r²SCAN+rVV10 predicts that the (11-20) surface plane of Ag2SrZn (space group R3m) (6.8 Å thick layer) (remark: doubtful: the cells may differ in a second way, such as a distortion that only some of them made, so their differences needn't come from the stated change) has a WF of 2.96 eV. r²SCAN predicts that the (100) surface plane of Ni7Zn3 (space group C2/m) (12.4 Å thick layer) (remark: doubtful) has a WF of 4.47 eV.